Calculated properties

NpPo (R-3m, no. 166) by r2SCAN+rVV10 => Np spin moment magnitude (with SOC) 3.92 μB
EuPaN2 (R-3m, no. 166) by r²SCAN => net magnetization 0.00 Bohr magnetons per atom
Tl2U2S5 (Cmce, no. 64) by HSE => computed bandgap energy 1.77 eV
Ga5Sn (Immm, no. 71) by r²SCAN => intraband plasma frequency 9.80 eV, RMS Fermi velocity 12.9 ×10⁵ m/s, interconnect figure of merit ρλ 6.94 ×10⁻¹⁶ Ω m², lowest free-carrier plasma energy 8.93 eV, max. plasma freq. 10.43 eV, ρλ along the most favorable axis 6.26 ×10⁻¹⁶ Ω m²